Simulation summary

formula & symmetry & functional & remark & excess enthalpy over a mechanical mixture of R$\bar{3}$m RbScTe$_{2}$ and R$\bar{3}$m RbScSe$_{2}$ [meV atom⁻¹] \\
\hline
RbScTeSe & P1 & vdW-DF3-opt1 & doubtful: it includes the strain energy of another functional's geometry & 17.05 \\